First-principles data

With RPBE//r2SCAN+rVV10, we obtain for the reaction O-Ta(NMe2)4* + H2O + H2O → O-Ta(NMe2)3(OH)* + HNMe2 + H2O (co-reactant's ligand exchange; following O-H* + Ta(NMe2)5 → O-Ta(NMe2)4* + HNMe2; the grafted Ta is bonded to one O of the surface) on (101) face of α-cristobalite (SiO₂) bearing 4.9 single silanols (≡Si–OH) per square nanometre (1.63 nm² supercell) (remark: r2SCAN+rVV10 missed its lab check on barriers; a barrierless path may exist) an activation energy from the adsorbed state of 0.83 eV, a ΔETS (vs. separated reactants) of 0.24 eV, a back-reaction barrier from the surface-bound products of 0.81 eV and an overall activation energy (maximum energy increase from any state to any later state, including desorption) of 0.83 eV.